r2SCAN+SOC predicts that electrons in Zn2InTaN4 [Pmn21] has an absolute Seebeck coefficient S(T = 600 K) at doping level N = 1e+18 cm⁻³ of -507 uV/K, an absolute Seebeck coefficient S(T = 600 K) at doping level N = 1e+19 cm⁻³ of -311 uV/K and an absolute Seebeck coefficient S(T = 600 K) at doping level N = 1e+20 cm⁻³ of -134 uV/K.
HSE06+SOC gives hole carriers in orthorhombic NaCuTiS₃ [Pnma, #62] an absolute Seebeck coefficient S(T = 600 K) at doping level N = 1e+18 cm⁻³ of 628 uV/K, an absolute Seebeck coefficient S(T = 600 K) at doping level N = 1e+19 cm⁻³ of 430 uV/K, an absolute Seebeck coefficient S(T = 600 K) at doping level N = 1e+20 cm⁻³ of 234 uV/K and an absolute Seebeck coefficient S(T = 600 K) at doping level N = 1e+21 cm⁻³ of 61 uV/K.
r2SCAN+SOC predicts that electrons as charge carriers in orthorhombic LiAg₃O₂ [Ibam, #72] (remark: The undoped crystal's own electrons and holes change the coefficient by 10 μV/K or more up to 10¹⁸ per cm³ at 900 K, and the second set's often at heavier doping and lower temperature too. Those values hang on the gap, and on giving electrons and holes the same relaxation time. r2SCAN usually makes a gap too narrow. HSE06 gives these bands a gap of 1.83 eV) has an absolute Seebeck coefficient S(T = 600 K) at doping level N = 1e+18 cm⁻³ of -599 uV/K, an absolute Seebeck coefficient S(T = 600 K) at doping level N = 1e+19 cm⁻³ of -401 uV/K, an absolute Seebeck coefficient S(T = 600 K) at doping level N = 1e+20 cm⁻³ of -210 uV/K and an absolute Seebeck coefficient S(T = 600 K) at doping level N = 1e+21 cm⁻³ of -66 uV/K.
HSE06+SOC gives holes in SrCuScSe2S [Cmcm] an absolute Seebeck coefficient S(T = 600 K) at doping level N = 1e+18 cm⁻³ of 556 uV/K, an absolute Seebeck coefficient S(T = 600 K) at doping level N = 1e+19 cm⁻³ of 361 uV/K, an absolute Seebeck coefficient S(T = 600 K) at doping level N = 1e+20 cm⁻³ of 190 uV/K and an absolute Seebeck coefficient S(T = 600 K) at doping level N = 1e+21 cm⁻³ of 84 uV/K.